Computed values

* In2SnC (space group P63/mmc, No. 194): MACE-MPA-0 (machine-learned potential) (remark: without LO-TO splitting) highest phonon wavenumber at q = 0 (without LO–TO splitting) 310 1/cm
* Ca2Pt2Zn (space group Immm, No. 71): MACE-MPA-0 (machine-learned potential) (remark: without LO-TO splitting) highest phonon wavenumber at q = 0 (without LO–TO splitting) 192 1/cm